First-principles data

Within r2SCAN+rVV10, Y-substituted wurtzite Al$_{0.67}$Sc$_{0.33}$N (8.33% cation-site substitution) ((0001) layer under equibiaxial strain of +2%, one Al$_{28}$Sc$_{16}$Y$_{4}$N$_{48}$ special quasi-random cell, domain-wall-free polarity inversion through the h-BN-like layered structure) is found to have a switched charge density along c divided by two (P$_{s}$) of 86.0 μC/cm2, a mean distance moved by the anions relative to the cations of 0.837 Å and a mean effective charge of an anion over its switching displacement of -3.11 e.
Within r2SCAN, charge-compensated wurtzite GaN with 2.08% of the cation sites and 2.08% of the N sites vacant (stress: 0, cell: Ga$_{47}$N$_{47}$, polarization switching: homogeneous, path: via layered hexagonal) is found to have a switched charge density along c divided by two (P$_{s}$) of 128.2 μC/cm2.
B-substituted wurtzite GaN (8.33% cation-site substitution) ((0001) layer under equibiaxial strain of +1%, one Ga$_{44}$B$_{4}$N$_{48}$ special quasi-random cell, domain-wall-free polarity inversion through the h-BN-like layered structure) was studied in r2SCAN, where its switched charge density along c divided by two (P$_{s}$) equals 134.0 μC/cm2.
orthorhombic Pca2₁ Hf$_{0.25}$Zr$_{0.75}$O$_{2}$ (all stresses relaxed to zero, one SQS model Zr$_{24}$Hf$_{8}$O$_{64}$, homogeneous (not domain-wall) switching with polar and spacer layers swapped) was studied in LDA (remark: not checked against measurements), where its switched charge density along c divided by two (P$_{s}$) equals 56.5 μC/cm2.